Calculated properties

According to r2SCAN+rVV10, methoxo(methyl)bis(methylcyclopentadienyl)hafnium adsorbed on Ru(0001) with 1 ML of H in fcc hollow sites (surface cell area 1.01 nm²) (remark: crowded by its periodic images) has a shortest distance from the molecule's H to the surface's Ru of 2.79 Å and a total Bader charge of the adsorbed molecule of 0.00 e.